Formula; Symmetry; Case; Functional; Remark; Direction-averaged initial slope dρ_H/dB of the ordinary Hall resistivity at 295 K (negative if electron-like) [×10⁻¹⁰ m³/C]
monoclinic Pd3Ta4Te16; C2/m; r2SCAN-relaxed structure, b < c < a; PBEsol + Boltzmann transport with a constant mean free path; "the same calculation in r2SCAN missed its lab check; without dispersion, so weakly bound layers or chains may lie too far apart; the mean Hall coefficient's sign depends on the scattering that is assumed; may not be converged; so anisotropic that a polycrystal's value can lie far from the mean"; 7.60